| crystal | space group | case | functional | electron affinity [eV] |
|---|---|---|---|---|
| ZnHg2Cd2Te5 | No. 160 | (11-20) face, thickness t = 6.9 Å | DFT (LDA) | 4.17 |